Simulation summary

| formula | symmetry | case | functional | remark | result |
|---|---|---|---|---|---|
| Gd2H4S | R-3m, No. 166 | temperature: 300, mass of: H, mass: 16.0 | Boltzmann equation in the hybrid HSE06, with H's mass set to 16 | without scattering by spins | direction-averaged lattice thermal conductivity κ_lat at 300 K from the HSE06 phonon BTE with one element's atomic mass altered 5.91 W/mK; phonon thermal conductivity κph in the best heat-conducting direction at 300 K from HSE06 Boltzmann transport, with the mass of one atomic species altered 6.23 W/mK; smallest eigenvalue of κ_lat (HSE06, phonon BTE, T = 300 K, one element's mass altered) 5.29 W/mK; κph along the most conductive direction divided by κph along the least conductive at 300 K (Peierls–Boltzmann equation, HSE06, one element's mass artificially changed) 1.18; isotopically pure κ_lat at 300 K (orientational average, phonon BTE, HSE06, mass substitution on one element) 5.97 W/mK; HSE06 phonon BTE thermal conductivity in the a direction at 300 K with a modified mass for one atomic species 6.23 W/mK |
| Mg2Si | Fm-3m | - | r2SCAN's bands fitted to HSE06's (with spin-orbit coupling) | - | HSE06+SOC band gap of the bands used 0.55 eV |